Calculated properties

r2SCAN+U run on MnTaO4 [C2/m], temp. 300 K finished: cubic anharmonic force as a percentage of the harmonic force at classical thermal displacements = 14, percentage of the inverse lifetime of heat-carrying phonons due to four-phonon collisions = 6, percentage contribution of tunneling to thermal conductivity = 6
r2SCAN+rVV10 run on 1T-SnSeS, temp. 300 K finished: cubic anharmonic force as a percentage of the harmonic force at classical thermal displacements = 16, percentage of the inverse lifetime of heat-carrying phonons due to four-phonon collisions = 5, percentage contribution of tunneling to thermal conductivity = 1
DFT-r2SCAN run on AlSiP [R3m], at 300 K finished: cubic anharmonic force as a percentage of the harmonic force at classical thermal displacements = 15, percentage of the inverse lifetime of heat-carrying phonons due to four-phonon collisions = 7, percentage contribution of tunneling to thermal conductivity = 0.00
r2SCAN+rVV10 run on massicot (PbO), temp. 300 K finished: cubic anharmonic force as a percentage of the harmonic force at classical thermal displacements = 19, percentage of the inverse lifetime of heat-carrying phonons due to four-phonon collisions = 12, percentage contribution of tunneling to thermal conductivity = 7
r2SCAN+rVV10 run on Sr2BiGaSe5 [Cmc2_1], temp. 300 K finished: cubic anharmonic force as a percentage of the harmonic force at classical thermal displacements = 21, percentage of the inverse lifetime of heat-carrying phonons due to four-phonon collisions = 8, percentage contribution of tunneling to thermal conductivity = 12
r2SCAN+rVV10 run on AmOBr [P4/nmm], temp. 300 K finished: cubic anharmonic force as a percentage of the harmonic force at classical thermal displacements = 16, percentage of the inverse lifetime of heat-carrying phonons due to four-phonon collisions = 13, percentage contribution of tunneling to thermal conductivity = 2
r2SCAN+U run on Co2FeGeO6 [R3], at 600 K finished: cubic anharmonic force as a percentage of the harmonic force at classical thermal displacements = 20, percentage of the inverse lifetime of heat-carrying phonons due to four-phonon collisions = 7, percentage contribution of tunneling to thermal conductivity = 7
DFT-r2SCAN run on ordered Ga0.875Al0.125P [F-43m], temp. 600 K finished: cubic anharmonic force as a percentage of the harmonic force at classical thermal displacements = 22, percentage of the inverse lifetime of heat-carrying phonons due to four-phonon collisions = 18